DFT results

Al2O3 (amorphous, 7.2 surface OH per nm²), surface Al atom (bonded to 4 O; 3.4 Å below the adsorbate-free surface's top heavy atom) beside intact adsorbed MoF6, coverage 0.90 per nm²
functional: r²SCAN ΔSCF on r²SCAN+rVV10 geometries
remark: its lab check passed, but had no case like this; one small patch, and a learned potential made the glass; the surface is metastable, as it has a lower form; includes a rearrangement of the slab; its calibration, in a metal, may not carry over; at best metastable, as a reacted form is lower; a bond of the surface opens
Al 2p3/2 binding energy (referenced to the vacuum level of the adsorbate-free surface, calibrated to one measured line): 79.95 eV

clean RuAl(110) surface, surface Al atom (bonded to 6 Ru and 2 Al, and to O of the adsorbate; level with the adsorbate-free surface's top heavy atom; one of 2 alike) beside reacted H2O2 (split into 2 × OH (on Al and Ru)), coverage 1.00 per nm²
functional: PBEsol ΔSCF on r²SCAN+rVV10 geometries
remark: its lab check passed, but had no case like this; its calibration, in a metal, may not carry over; other products may be lower
EB(Al 2p3/2) (EF = 0, calibrated to one experimental line): 72.34 eV

clean NiAl(110) surface, surface Al atom (bonded to 6 Ni and 3 Al, and to Cl of the adsorbate; 0.1 Å above the adsorbate-free surface's top heavy atom; one of 4 alike) beside intact adsorbed ZrCl4, coverage 1.08 per nm²
functional: r²SCAN ΔSCF on r²SCAN+rVV10 geometries
remark: its lab check passed, but had no case like this; its calibration, in a metal, may not carry over
EB(Al 2p3/2) (EF = 0, calibrated to one experimental line): 72.78 eV

SiO2 (amorphous, 4.1 surface OH per nm²), Al atom (bonded to 3 Cl, and to O of the surface) of intact adsorbed AlCl3, coverage 0.69 per nm²
functional: PBEsol ΔSCF on r²SCAN+rVV10 geometries
remark: its lab check passed, but had no case like this; one small patch, and a learned potential made the glass; the surface is metastable, as it has a lower form; its calibration, in a metal, may not carry over
Al 2p3/2 binding energy (referenced to the vacuum level of the adsorbate-free surface, calibrated to one measured line): 80.87 eV

clean Rh(111) surface, Al atom (bonded to 2 Cl and C, and to 3 Rh of the surface) of intact adsorbed AlMeCl2, coverage 1.01 per nm²
functional: RPBE ΔSCF on r²SCAN+rVV10 geometries
remark: its lab check passed, but had no case like this; its calibration, in a metal, may not carry over
EB(Al 2p3/2) (EF = 0, calibrated to one experimental line): 73.39 eV

NH2/NH3-terminated AlN(0001) (3:1, one adsorbate on each top Al atom)
functional: HSE06 ΔSCF on r²SCAN+rVV10 geometries
remark: its lab check passed, but had no case like this; the slab has an unscreened polarization field; its calibration, in a metal, may not carry over
interior Al 2p3/2 XPS peak position (ca. 6 Å deep) on a vacuum-referenced binding-energy scale calibrated with one measured line: 77.35 eV

clean Al(111) surface, surface Al atom (bonded to 9 Al, and to Si of the adsorbate; 0.2 Å above the adsorbate-free surface's top heavy atom) beside intact adsorbed SiH2Cl2, coverage 0.91 per nm²
functional: PBEsol ΔSCF on r²SCAN+rVV10 geometries
remark: its lab check passed, but had no case like this; partly dissociated, with a bond stretched by over 18%; at best metastable, as a reacted form is lower
EB(Al 2p3/2) (EF = 0, calibrated to one experimental line): 72.64 eV
Al 2p3/2 BE shift from the substrate signal: -0.01 eV

Ru(0001)-(2×2) with 0.25 ML of O in hcp sites, Al atom (bonded to 2 C and Cl, and to O of the surface) of intact adsorbed AlMe2Cl, coverage 0.99 per nm²
functional: r²SCAN ΔSCF on r²SCAN+rVV10 geometries
remark: its lab check passed, but had no case like this; its calibration, in a metal, may not carry over
EB(Al 2p3/2) (EF = 0, calibrated to one experimental line): 72.87 eV

clean monoclinic ZrO2(-111) slab, Al atom (in AlCl2; bonded to 2 Cl, and to 2 O of the surface) of reacted AlCl3 (split into AlCl2 (on O and Zr) and Cl (on Zr)), coverage 0.75 per nm²
functional: PBEsol ΔSCF on r²SCAN+rVV10 geometries
remark: its lab check passed, but had no case like this; its calibration, in a metal, may not carry over; other products may be lower
Al 2p3/2 binding energy (referenced to the vacuum level of the adsorbate-free surface, calibrated to one measured line): 79.24 eV

β-Si3N4(0001) with 6.0 NH2 and 6.0 NH per nm², Al atom (in CH5AlN; bonded to N and C, and to 3 N of the surface) of the adsorbed product of the step N-AlMe2* + NH3 → N-AlMe(NH2)* + CH4 (earlier: AlMe3 monomer binds at N-H and loses Me as CH4), coverage 0.67 per nm²
functional: r²SCAN ΔSCF on r²SCAN+rVV10 geometries
remark: its lab check passed, but had no case like this; its calibration, in a metal, may not carry over; the product may have lower forms
Al 2p3/2 binding energy (referenced to the vacuum level of the adsorbate-free surface, calibrated to one measured line): 77.05 eV

4H-SiC(0001), with one OH on each top Si atom, Al atom (bonded to 2 C and Cl, and to O of the surface) of intact adsorbed AlMe2Cl, coverage 1.02 per nm²
functional: HSE06 ΔSCF on r²SCAN+rVV10 geometries
remark: its lab check passed, but had no case like this; an idealized termination; its calibration, in a metal, may not carry over
Al 2p3/2 binding energy (referenced to the vacuum level of the adsorbate-free surface, calibrated to one measured line): 78.07 eV